Computed values

compound  symmetry  system  functional  remark  DOS near EF (about ±0.2 eV) [states/eV per atom]
orthorhombic Si2C3  Imma  +2.4% biaxial strain in (010), no Poisson relaxation  GFN1-xTB (tight binding)  doubtful: the k-mesh, or the interpolation on it, may be too coarse  0.216